Simulation summary

C13H10N4S5 in No. 5 by rVV10 → volume 12.3 Å³ per atom
V4Mn4Co in No. 139 by DFT (PBEsol) → density of states within about 0.2 eV of the Fermi level 0.863 states/eV per atom, spin polarisation near the Fermi level 5.55 %, largest spin moment on one atom 1.647 μB
NbSnS4 in No. 10 by r2SCAN+D3(BJ) → mean distance from the Sn site to its 6 nearest neighbours 2.586 Å
Mg2MnWO6 in P21/c, spins ferromagnetic by SCAN (remark: doubtful: it includes the strain energy of another functional's geometry) → formation energy -2.53 eV per atom
Sc2FeIn in No. 123 by DFT (PBEsol) → formation energy -0.36 eV per atom
AcFeO6Br in No. 149 by HSE06 hybrid DFT (remark: doubtful) → computed band gap 1.10 eV
B6PBi3Sb2 in No. 156, +2.4% uniaxial deformation along [1-100] by HSE06 hybrid DFT → computed band gap 0.39 eV
CsYMnCl6 in No. 163 by BLYP → magnetic moment 0.56 μB per atom